{"compound": "NiCu3Ga2 intermetallic", "space_group": "P-3m1", "method": "r2SCAN", "density [g/cm³]": 8.564, "mean distance to the nearest neighbour [Å]": 2.536, "lattice constant a [Å]": 2.666, "lattice constant c [Å]": 12.24, "mean distance from the Ga site to its 12 nearest neighbours [Å]": 2.630}
{"compound": "InAl3N3P", "space_group": "Amm2", "method": "HSE06", "remark": "without LO-TO splitting", "highest zone-center phonon frequency [cm⁻¹]": 584}
{"compound": "Cd5S3Te2", "space_group": "I-4m2", "method": "r2SCAN", "hole mass (harmonic mean over directions) [m_e]": 0.298}
{"compound": "Co4Zn intermetallic", "space_group": "I4/m", "system": "pressurized to 12 GPa", "method": "PBEsol", "remark": "without LO-TO splitting", "highest zone-center phonon frequency [cm⁻¹]": 302}
{"compound": "Cd2SeTe", "space_group": "P3m1", "method": "HSE06", "formation energy [eV per atom]": -0.65}
{"compound": "MnTe (manganese(II) telluride)", "space_group": "Cmc2_1", "method": "HSE06", "calculated band gap [eV]": 2.91, "expt.": "MnTe (NiAs type, P63/mmc): optical gap 1.3 eV (bulk, p-d transition)"}
{"compound": "CuFe2IO6", "space_group": "R3", "method": "HSE06", "lowest optical phonon at the zone centre (negative if imaginary) [cm⁻¹]": 52.27}
{"compound": "PdPtSi2", "space_group": "Pmc21", "method": "r²SCAN+rVV10", "volume [Å³ per atom]": 14.8}